Calculations on TiMo₂Ni₉ intermetallic (R3m, No. 160) (-0.5% uniaxial strain along [0001]) with PET-OMat-S (machine-learned potential) yield a strain energy per atom of 0.252 meV atom⁻¹ and a stress along the uniaxial loading direction (positive for tension) of -1.349 GPa.

Calculations on LaIn₃ intermetallic (Pm3̄m, No. 221) with PBE+D3 (remark: doubtful) yield a Fermi-surface average of vF of 6.042 10⁵ m/s.